First-principles data

intermetallic La₄Ni₃Bi₈ (P4̄m2); r2SCAN+rVV10; resistivity times mean free path along worst axis 195 ×10⁻¹⁶ Ω m²
Yb2Pt (Pnma); DFT (r2SCAN); resistivity times mean free path along worst axis 42.7 ×10⁻¹⁶ Ω m²
intermetallic CaYAg₂ (P4/mmm); DFT (r2SCAN); resistivity times mean free path along worst axis 13.3 ×10⁻¹⁶ Ω m²
intermetallic PdAu₃Zn₂ (C2/m); DFT (r2SCAN); resistivity times mean free path along worst axis 12.2 ×10⁻¹⁶ Ω m²
intermetallic NbNi₂Pd₃ (Cmmm); DFT (r2SCAN); resistivity times mean free path along worst axis 23.4 ×10⁻¹⁶ Ω m²
PdPt2Cu2 (Cmmm); DFT (r2SCAN); resistivity times mean free path along worst axis 13.4 ×10⁻¹⁶ Ω m²
yttrium copper silicide (YCu₁₁Si) (C2/m); DFT (r2SCAN); resistivity times mean free path along worst axis 15.4 ×10⁻¹⁶ Ω m²
Ni14IrGe (Amm2); DFT (r2SCAN); resistivity times mean free path along worst axis 13.1 ×10⁻¹⁶ Ω m²; spin polarisation of current 38 %
intermetallic Cr₆FeRh₅ (Immm); DFT (r2SCAN); resistivity times mean free path along worst axis 15.5 ×10⁻¹⁶ Ω m²
Sr3LaAl3TaO12 (Cmmm); DFT (r2SCAN); resistivity times mean free path along worst axis 57.9 ×10⁻¹⁶ Ω m²; spin polarisation of current -81 %
Hf6AlSn (P4/mmm); DFT (r2SCAN); resistivity times mean free path along worst axis 25.1 ×10⁻¹⁶ Ω m²
InV₄C₂S (P6̄m2); DFT (r2SCAN); resistivity times mean free path along worst axis 24.6 ×10⁻¹⁶ Ω m²; spin polarisation of current -1 %
HfZrPd6 (P63/mmc); DFT (r2SCAN); resistivity times mean free path along worst axis 43.4 ×10⁻¹⁶ Ω m²
CuMnHfSe4 (Imma); DFT (r2SCAN); resistivity times mean free path along worst axis 64.2 ×10⁻¹⁶ Ω m²; spin polarisation of current 99 %
iron palladium arsenide (Fe₃PdAs₄) (Pm); DFT (r2SCAN); resistivity times mean free path along worst axis 42.1 ×10⁻¹⁶ Ω m²; spin polarisation of current 68 %
intermetallic CuAg₄Au₄ (I4/mmm); DFT (r2SCAN); resistivity times mean free path along worst axis 11.1 ×10⁻¹⁶ Ω m²
Ba3PdGa3 (Cmcm); DFT (r2SCAN); resistivity times mean free path along worst axis 36.8 ×10⁻¹⁶ Ω m²
intermetallic Mg₂ZnAl₃ (Cm); DFT (r2SCAN); resistivity times mean free path along worst axis 20.3 ×10⁻¹⁶ Ω m²
Sn₂SbSe (P4/mmm); r2SCAN+rVV10; resistivity times mean free path along worst axis 17.1 ×10⁻¹⁶ Ω m²
BaFeF6 (R-3m); r2SCAN+U; resistivity times mean free path along worst axis 49.7 ×10⁻¹⁶ Ω m²; spin polarisation of current 100 %
intermetallic SrGa₆ (P4/mmm); DFT (r2SCAN); resistivity times mean free path along worst axis 39.8 ×10⁻¹⁶ Ω m²
intermetallic CaPtAl₂ (R3m); DFT (r2SCAN); resistivity times mean free path along worst axis 15.8 ×10⁻¹⁶ Ω m²
titanium palladium carbide (Ti₃PdC₂) (P6₃/mmc); DFT (r2SCAN); resistivity times mean free path along worst axis 13.4 ×10⁻¹⁶ Ω m²
iridium palladium boride (Ir₄PdB₄) (P1̄); DFT (r2SCAN); resistivity times mean free path along worst axis 31.7 ×10⁻¹⁶ Ω m²